Simulation summary

Within PBE, BaSrTi$_{2}$O$_{6}$ (Fm-3m, No. 225) (shear strain of +1.12% between the [001] and [110] directions) is found to have an average distance from each atom to its closest neighbor of 2.158 Å, a shortest center-to-vertex distance in the O coordination polyhedron of 1.995 Å and a longest O–X distance (X = first-shell neighbor) of 1.995 Å. Be$_{2}$ZnCdO$_{4}$ (Pm, No. 6) (uniaxial [100] strain of -1.5%, laterally clamped) was studied in PBEsol, where its average distance from each atom to its closest neighbor equals 1.740 Å, its shortest center-to-vertex distance in the Be coordination polyhedron equals 1.569 Å and its longest Be–X distance (X = first-shell neighbor) equals 1.750 Å. WSiC$_{2}$ (I-42d, No. 122) ((001)-plane biaxial strain: +2%, cell clamped out of plane) was studied in PBEsol, where its average distance from each atom to its closest neighbor equals 1.956 Å, its shortest center-to-vertex distance in the Si coordination polyhedron equals 1.922 Å and its longest Si–X distance (X = first-shell neighbor) equals 1.922 Å. Within PBEsol, VSi$_{3}$C$_{4}$ (P3m1, No. 156) (with the lattice vectors of TaSi$_{3}$C$_{4}$) is found to have an average distance from each atom to its closest neighbor of 1.928 Å and an average distance from the V site to its 4 nearest neighbors of 1.977 Å. TaNbN2 (Cm) (-3% biaxial strain in the (010) plane, other dimensions held) was studied in r2SCAN, where its average distance from each atom to its closest neighbor equals 2.022 Å, its shortest center-to-vertex distance in the Nb coordination polyhedron equals 2.005 Å and its longest Nb–X distance (X = first-shell neighbor) equals 2.143 Å. LaFeSi (P4/nmm, No. 129) (uniaxial [110] strain of +1%, laterally clamped) was studied in PBEsol, where its average distance from each atom to its closest neighbor equals 2.536 Å, its shortest center-to-vertex distance in the La coordination polyhedron equals 2.986 Å and its longest La–X distance (X = first-shell neighbor) equals 3.285 Å. A 2D sheet of Pt$_{3}$Te$_{2}$ (+2% equibiaxial in-plane strain) was studied in PBE, where its average distance from each atom to its closest neighbor equals 2.654 Å, its height difference Δz between the highest and lowest atoms equals 5.117 Å, its shortest center-to-vertex distance in the Te coordination polyhedron equals 2.558 Å and its longest Te–X distance (X = first-shell neighbor) equals 2.797 Å. Within PBEsol, GeSi$_{2}$ (Imm2, No. 44) ((001)-plane biaxial strain: +1.6%, cell clamped out of plane) is found to have an average distance from each atom to its closest neighbor of 2.392 Å, a shortest center-to-vertex distance in the Si coordination polyhedron of 2.375 Å and a longest Si–X distance (X = first-shell neighbor) of 2.426 Å. Within PBE+D3(BJ), Ga$_{4}$TeSe$_{3}$ (P3m1, No. 156) (uniaxial [0001] strain of +1%, laterally clamped) is found to have an average distance from each atom to its closest neighbor of 2.489 Å, a shortest center-to-vertex distance in the Ga coordination polyhedron of 2.440 Å and a longest Ga–X distance (X = first-shell neighbor) of 2.622 Å. Within r2SCAN, Sr2Pd2In (C2/c) (+1.6% uniaxial strain along [001], other dimensions held) is found to have an average distance from each atom to its closest neighbor of 2.953 Å, a shortest center-to-vertex distance in the Sr coordination polyhedron of 3.215 Å and a longest Sr–X distance (X = first-shell neighbor) of 3.913 Å. La$_{4}$Hf$_{3}$O$_{12}$ (R-3, No. 148) (with the lattice vectors of La$_{4}$Ti$_{3}$O$_{12}$) was studied in PBE, where its average distance from each atom to its closest neighbor equals 2.086 Å and its average distance from the Hf site to its 6 nearest neighbors equals 2.043 Å. A freestanding sheet of MnC2N2S2 was studied in LDA, where its average distance from each atom to its closest neighbor equals 1.408 Å, its height difference Δz between the highest and lowest atoms equals 2.924 Å, its lattice parameter along the a axis equals 3.250 Å, its cell length b equals 10.21 Å and its average distance from the Mn site to its 2 nearest neighbors equals 1.835 Å. Within PBEsol, Co$_{3}$Cu$_{3}$Sn$_{2}$ (Amm2, No. 38) ((001)-plane biaxial strain: -4.5%, cell clamped out of plane) is found to have an average distance from each atom to its closest neighbor of 2.460 Å, a shortest center-to-vertex distance in the Sn coordination polyhedron of 2.533 Å and a longest Sn–X distance (X = first-shell neighbor) of 2.659 Å. Within PBE, TiCo6Ge3Si3 (P3m1) (-3% biaxial strain in the (0001) plane, other dimensions held) is found to have an average distance from each atom to its closest neighbor of 2.371 Å, a shortest center-to-vertex distance in the Si coordination polyhedron of 2.328 Å and a longest Si–X distance (X = first-shell neighbor) of 2.519 Å. A sheet of NbSeS was studied in PBEsol, where its average distance from each atom to its closest neighbor equals 2.499 Å, its height difference Δz between the highest and lowest atoms equals 3.221 Å, its lattice parameter along the a axis equals 3.360 Å and its average distance from the Nb site to its 6 nearest neighbors equals 2.523 Å. Within PBE, Cr$_{2}$MoO$_{9}$ (Cmmm, No. 65) (with the lattice vectors of W$_{2}$MoO$_{9}$) is found to have an average distance from each atom to its closest neighbor of 1.886 Å and an average distance from the Cr site to its 6 nearest neighbors of 1.893 Å. Within PBEsol, ZrTaC$_{2}$ (R-3m, No. 166) (uniaxial [0001] strain of +2.4%, laterally clamped) is found to have an average distance from each atom to its closest neighbor of 2.269 Å, a shortest center-to-vertex distance in the Zr coordination polyhedron of 2.337 Å and a longest Zr–X distance (X = first-shell neighbor) of 2.337 Å. A sheet of Tl4O3 (-2% biaxial strain in its plane) was studied in PBEsol, where its average distance from each atom to its closest neighbor equals 2.357 Å, its height difference Δz between the highest and lowest atoms equals 7.577 Å, its shortest center-to-vertex distance in the O coordination polyhedron equals 2.260 Å and its longest O–X distance (X = first-shell neighbor) equals 2.767 Å. Ta4MnS8 (P63/mmc) (+4.5% shear strain between [1-100] and [11-20]) was studied in PBEsol (remark: not the ground state), where its average distance from each atom to its closest neighbor equals 2.412 Å, its shortest center-to-vertex distance in the S coordination polyhedron equals 2.366 Å and its longest S–X distance (X = first-shell neighbor) equals 2.493 Å. Within PBEsol, ZrO$_{2}$ (Pca2$_{1}$, No. 29) ((001)-plane biaxial strain: +1%, cell clamped out of plane) is found to have an average distance from each atom to its closest neighbor of 2.073 Å, a shortest center-to-vertex distance in the O coordination polyhedron of 2.045 Å and a longest O–X distance (X = first-shell neighbor) of 2.283 Å. Ta$_{3}$Ge$_{2}$Si$_{4}$ (Fmm2, No. 42) (with the lattice vectors of W$_{3}$Ge$_{2}$Si$_{4}$) was studied in r2SCAN, where its average distance from each atom to its closest neighbor equals 2.625 Å and its average distance from the Ta site to its 10 nearest neighbors equals 2.650 Å. Within rVV10, SnGeS$_{2}$ (Pmc2$_{1}$, No. 26) (with the lattice vectors of SnGeSe$_{2}$) is found to have an average distance from each atom to its closest neighbor of 2.544 Å and an average distance from the S site to its 3 nearest neighbors of 2.629 Å. Within PBE, Cs2SnBr2I4 (Imm2) (+1.6% uniaxial strain along [001], other dimensions held) is found to have an average distance from each atom to its closest neighbor of 3.110 Å, a shortest center-to-vertex distance in the Cs coordination polyhedron of 4.177 Å and a longest Cs–X distance (X = first-shell neighbor) of 4.275 Å. Within PBEsol, InAlAsSb (P3m1) (+1.5% biaxial strain in the (10-10) plane, other dimensions held) is found to have an average distance from each atom to its closest neighbor of 2.581 Å, a shortest center-to-vertex distance in the Sb coordination polyhedron of 2.674 Å and a longest Sb–X distance (X = first-shell neighbor) of 2.857 Å.